Calculated properties

[BEEF-vdW] chalcopyrite AgAlS2 (I-42d, No. 122), ε_biax = -2% in the (100) plane: strain-induced change in total energy = 3.652 meV/atom, average in-plane stress (tensile positive) = -1.298 GPa
[DFT-r2SCAN] Sr2CdGeN (P21/m, No. 11), fixed Sr2ZnGeN cell: bulk modulus B_0 = 66 GPa